First-principles data

Compound & Symmetry & System & Functional & Result \\
\hline
Co2 Ga1 U1 & P2₁/m & - & DFT-r2SCAN & density 11.47 g cm⁻³; formation energy with respect to competing phases 14 meV per atom; energy of cohesion 4.67 eV/atom; DOS at the Fermi level 0.56 per eV per atom \\
Pb3O2Se & Cmcm & (310) surface & r2SCAN+rVV10 & surface formation energy 0.3 J m-2 \\
Zr3N & R-3c & - & DFT-r2SCAN & formation enthalpy -1.0 eV/atom \\
LiAlGeTe4 & I-4 & - & at 0 K, r2SCAN+rVV10 & largest linear electro-optic coefficient at constant strain 11.57 pm/V; maximum n³r (clamped) 266.9 pm/V; n³r^S/ε in the optimum orientation (ε ∥ applied field) 26.10 pm/V \\